1. elementary step O2* → 2O* on Ru(10-15) in the presence of 5.9 C2H5* per nm², 1.35 nm² cell: rev-vdW-DF2 (remark: this method missed its lab check on clean surfaces' barriers; the layer has a lower arrangement that the search missed; the layer rearranges into a higher form than its reference, and a lower one may exist; the search may have missed a lower arrangement of the layer; any barrier to entering the layer is left out) energy of the transition state relative to the gas-phase reactant -2.02 eV
2. dissociation step *HCOOH → *HCO + *OH on Br/Mo(110) with 5.3 Br atoms per nm² already on the surface, 1.12 nm² cell: rev-vdW-DF2 (remark: this method missed its lab check on clean surfaces' barriers; the layer rearranges into a higher form than its reference, and a lower one may exist; any barrier to entering the layer is left out) energy of the transition state relative to the gas-phase reactant -0.78 eV